DFT results

Al-doped 4H-SiC (N_Al = 10^20.25 cm⁻³, T_growth = 2100 °C, anion share = 1) was studied in our DFT code (r2SCAN), where its log₁₀ of the free-hole density n_h in cm⁻³ equals 19.90, its acceptor level above the valence band maximum equals 0.160 eV, its log10 of the compensating charge density in e/cm³ equals 15.87 and its supersaturation (μ − μ_sat) equals -0.324 eV.
WS2:Nb ([Nb] = 10^20.7 cm⁻³, growth temperature 700 °C, anion share 0.7) was studied in VASP (PBEsol), where its log₁₀ of the free-hole density n_h in cm⁻³ equals 20.70, its common logarithm of the solubility per cubic centimeter equals 20.61 and its supersaturation (μ − μ_sat) equals 0.0595 eV.
Within VASP (PBEsol with hybrid band edges), GaP:Be ([Be] = 10^17 cm⁻³, growth temperature 1000 °C, anion share 0.3) is found to have a log₁₀ of the free-hole density n_h in cm⁻³ of 16.98, a log10 of the compensating charge density in e/cm³ of 12.8, a common logarithm of the solubility per cubic centimeter of 20.39 and a supersaturation (μ − μ_sat) of -1.30 eV.
Within our DFT code (r2SCAN), ZnTe:As ([As] = 10^20.1 cm⁻³, growth temperature 1000 °C, anion share 0.1) is found to have a log₁₀ of the free-hole density n_h in cm⁻³ of 20.10, an acceptor level above the valence band maximum of 0.0447 eV, a log10 of the compensating charge density in e/cm³ of 16.51 and a supersaturation (μ − μ_sat) of -0.226 eV.
WSe2-based alloy (WS2 fraction: 30%, dopant: Ta, doping level: 10^19.7/cm³, growth temp.: 600 °C, anion share: 0.7) was studied in VASP (PBEsol with hybrid band edges), where its log₁₀ of the free-hole density n_h in cm⁻³ equals 18.62 and its supersaturation (μ − μ_sat) equals -0.304 eV.
MoS2 grown in a hydrogen ambient (10^−4 bar, 800 °C, anion share 0.8) with Ta at a doping level of 10^18.5 cm⁻³ and given a post-growth anneal at 675 °C was studied in our DFT code (r2SCAN) (remark: hydrogen from H2 or its compound with the anion, whichever gives it the lower chemical potential), where its log₁₀ of the free-hole density n_h in cm⁻³ equals 18.02, its common logarithm of the solubility per cubic centimeter equals 20.68 and its supersaturation (μ − μ_sat) equals -1.01 eV.
Within our DFT code (r2SCAN), GaAs with 40% AlAs, doped with 10^18.2 cm⁻³ Mg, grown at 500 °C with anion share 0.2 and 10^−1 bar of hydrogen, annealed at 400 °C is found to have a log₁₀ of the free-hole density n_h in cm⁻³ of 18.06, an acceptor level above the valence band maximum of 0.0377 eV, a log10 of the compensating charge density in e/cm³ of 13.78 and a supersaturation (μ − μ_sat) of 0.153 eV.
Within HSE06 defect energies with mass action, WSe2, doped with 10^20.7 cm⁻³ Nb, grown at 1100 °C with anion share 0.35 and 10^0 bar of hydrogen is found to have a log₁₀ of the free-hole density n_h in cm⁻³ of 20.69, a common logarithm of the solubility per cubic centimeter of 21.05 and a supersaturation (μ − μ_sat) of -0.232 eV.
Within VASP (PBEsol), GaAs-based alloy (AlAs fraction: 40%, dopant: Zn, doping level: 10^19/cm³, growth temp.: 650 °C, anion share: 0.3) is found to have a log₁₀ of the free-hole density n_h in cm⁻³ of 19.00 and a supersaturation (μ − μ_sat) of -0.266 eV.
Si_(1−x)Ge_x (x = 10%) co-doped with 10^19.5 cm⁻³ Ga and 10^20 cm⁻³ Sn and grown at 900 °C was studied in VASP (PBEsol with hybrid band edges), where its log₁₀ of the free-hole density n_h in cm⁻³ equals 19.50, its acceptor level above the valence band maximum equals 0.0396 eV, its log10 of the compensating charge density in e/cm³ equals 14.27 and its supersaturation (μ − μ_sat) equals -0.0316 eV.
Within VASP (PBEsol), GaAs co-doped with 10^20.52 cm⁻³ Be and 10^17.3 cm⁻³ S and grown at 1000 °C with an anion share of 0.6 is found to have a log₁₀ of the free-hole density n_h in cm⁻³ of 20.52, a log10 of the compensating charge density in e/cm³ of 17.13, a common logarithm of the solubility per cubic centimeter of 20.94 and a supersaturation (μ − μ_sat) of -0.133 eV.
Within VASP (PBEsol), diamond (C), doped with 10^20.4 cm⁻³ B, grown at 1700 °C is found to have a log₁₀ of the free-hole density n_h in cm⁻³ of 20.40 and a supersaturation (μ − μ_sat) of 0.0636 eV.
a crystal of CuInSe2 grown at anion share 1, copper share 0.9 and a temperature of 350 °C, with zinc doping of 10^15 per cm³ was studied in VASP (PBEsol), where its log₁₀ of the free-hole density n_h in cm⁻³ equals 20.72, its acceptor level above the valence band maximum equals 0.0386 eV, its log10 of the compensating charge density in e/cm³ equals 18.32 and its supersaturation (μ − μ_sat) equals -0.773 eV.
ZnSe, doped with 10^17.05 cm⁻³ Li, grown at 720 °C with anion share 1 was studied in our DFT code (r2SCAN), where its log₁₀ of the free-hole density n_h in cm⁻³ equals 17.24, its acceptor level above the valence band maximum equals 0.0820 eV, its log10 of the compensating charge density in e/cm³ equals 13.31 and its supersaturation (μ − μ_sat) equals -0.995 eV.
Within our DFT code (r2SCAN), 4H-SiC, doped with 10^18.9 cm⁻³ Al, grown at 2200 °C with anion share 1 and 10^−1 bar of hydrogen, annealed at 1200 °C (remark: hydrogen from H2 or its compound with the anion, whichever gives it the lower chemical potential) is found to have a log₁₀ of the free-hole density n_h in cm⁻³ of 18.16, a common logarithm of the solubility per cubic centimeter of 20.65 and a supersaturation (μ − μ_sat) of -1.51 eV.
Within VASP (PBEsol with hybrid band edges), Si:Ga (N_Ga = 10^20 cm⁻³, T_growth = 800 °C) is found to have a log₁₀ of the free-hole density n_h in cm⁻³ of 20.00, a log10 of the compensating charge density in e/cm³ of 17.06 and a supersaturation (μ − μ_sat) of 0.345 eV.
Within our DFT code (r2SCAN), SnS:Na ([Na] = 10^20.2 cm⁻³, growth temperature 700 °C, anion share 1) is found to have a log₁₀ of the free-hole density n_h in cm⁻³ of 20.48 and a log10 of the compensating charge density in e/cm³ of 15.89.
Within our DFT code (r2SCAN), Ge:Al (N_Al = 10^16.1 cm⁻³, T_growth = 580 °C) is found to have a log₁₀ of the free-hole density n_h in cm⁻³ of 18.15, an acceptor level above the valence band maximum of 0.00709 eV and a supersaturation (μ − μ_sat) of -1.27 eV.
Within HSE06 defect energies in mass-action equilibrium, GaSe, doped with 10^17.23 cm⁻³ Cd, grown at 700 °C with anion share 1 is found to have a log₁₀ of the free-hole density n_h in cm⁻³ of 15.93 and a log10 of the compensating charge density in e/cm³ of 14.22.
GaP-based alloy (GaAs fraction: 24%, dopant: Be, doping level: 10^18.5/cm³, growth temp.: 950 °C, anion share: 0.5) was studied in HSE (33% exact exchange) defect energies in mass action, where its log₁₀ of the free-hole density n_h in cm⁻³ equals 18.43, its common logarithm of the solubility per cubic centimeter equals 19.56 and its supersaturation (μ − μ_sat) equals -0.491 eV.
AlSb grown in a hydrogen ambient (10^−1 bar, 680 °C, anion share 0.3) with Mg at a doping level of 10^17.52 cm⁻³ and given a post-growth anneal at 450 °C was studied in HSE (33% exact exchange) defect energies in mass action, where its log₁₀ of the free-hole density n_h in cm⁻³ equals 17.46 and its supersaturation (μ − μ_sat) equals -0.455 eV.
Within HSE (25% exact exchange in Si, 33% in Ge) defect energies in mass action, Ge:Ga (N_Ga = 10^20.15 cm⁻³, T_growth = 750 °C) is found to have a log₁₀ of the free-hole density n_h in cm⁻³ of 20.15, a common logarithm of the solubility per cubic centimeter of 20.60 and a supersaturation (μ − μ_sat) of -0.304 eV.
Within VASP (PBEsol with hybrid band edges), Si:B (N_B = 10^20.4 cm⁻³, T_growth = 400 °C) is found to have a log₁₀ of the free-hole density n_h in cm⁻³ of 20.30, an acceptor level above the valence band maximum of 0.0274 eV and a supersaturation (μ − μ_sat) of 0.852 eV.
Within HSE (25% exact exchange, 33% in cubic BN) defect energies in mass action, BAs, doped with 10^19.43 cm⁻³ Be, grown at 700 °C with anion share 0.25 is found to have a log₁₀ of the free-hole density n_h in cm⁻³ of 19.43 and a supersaturation (μ − μ_sat) of 0.396 eV.